Task: estimate the hybrid DFT (HSE06) result for a Rh_Al center in α-Al2O3 (-3 charge state, S = 1/2, symmetry close to C1) (remark: this charge is never the stable one).
Answer: net spin magnetization summed over all Al sites -0.01 electrons, net spin magnetization summed over all O sites 0.16 electrons and net spin magnetization summed over all Rh sites 0.85 electrons

Q: What does HSE06 on r2SCAN geometries give for an O atom (bonded to 4 In at 2.05 to 2.34 Å) in amorphous ternary oxide containing indium and zinc in a mole ratio of 2 to 1 (melt-quench model no. 8, without defects) (remark: such values missed their lab check; a learned potential made the glass; the sign means little, as η is near 1)?
A: The electric quadrupole coupling constant C_Q of the O-17 nucleus is -1.68 MHz.

Q: What does DFT-PBEsol give for monoclinic (P21/c) HfO2 with Sr on 6.25% of the cation sites and Nb on 12.5% of the cation sites (stress-free, one quasi-random Hf26Nb4Sr2O64 cell) (remark: not checked against measurements)?
A: The energy relative to the polar orthorhombic Pca2_1 phase is -70.1 meV per formula unit.

Task: estimate the hybrid DFT (HSE06) result for a nearest-neighbor C_O–Sc_Hf pair in HfZrO4 (space group Pc) (polar orthorhombic phase, Hf and Zr in alternate (001) planes, charge 0, spin 1/2, on the O site with 2 Hf and 1 Zr at a mean 2.11 Å, about C1 symmetry, nucleus: O with 2 Hf at 2.13 to 2.18 Å and 2 Zr at 2.16 to 2.28 Å, 4.39 Å from the atom with the most spin) (remark: this charge is never the stable one).
Answer: atomic p spin population ρ_p (PAW sphere) 0.015 electrons